Nb5W4 (space group #139), Zr-for-Nb substitution (8-fold site), 1 in every 15 substituted by r2SCAN => DOS near E_F (about ±0.4 eV) 0.831 states/eV per atom
HfZr2AuN (space group #123) by PET-OMat-S (machine-learned potential) => volume 17.5 Å³/atom